At the r²SCAN level, the (001) surface of Hg2As3P (Pm) shows a γ_surf of 0.10 J/m².